Simulation summary

compound & symmetry & case & functional & remark & net magnetization [μ_B/atom] \\
\hline
SbVAs2Cl2 & P-6m2 & keeping the SbVAs2Br2 lattice & PBE & - & 0.13 \\
Ca3Mg3Gd2 & R-3m & +2.4% biaxial strain in the (0001) plane & PBEsol & - & 1.97 \\
Ca4In2Mn2O11 & P4/mmm & - & r²SCAN & not the ground state & 0.32 \\
Na4Fe3ZnAs4 & Pmm2 & - & TPSS & - & 0.69 \\
YFe3AlSi & P63/mmc & - & PBE & - & 0.74 \\
Co2ZnSn & P4/mmm & in the ferromagnetic phase & PBEsol & - & 0.09 \\
Sr2HfFeO6 & Fm-3m & spins ferromagnetic & r²SCAN & - & 0.20 \\
NbZrCrN3 & I4mm & - & HSE06 & not the ground state & 0.39 \\
Co3Fe & Pm-3m & - & LAK & - & 2.10 \\
Ba2ZrRuO6 & C2/m & - & revTPSS & - & 0.20 \\
BaPbRu2O6 & P4/mmm & - & PBE & doubtful & 0.37 \\
VWSe4 & - & two-dimensional (2D) nanosheet, +1% in-plane biaxial strain & vdW-DF-cx & - & 0.09 \\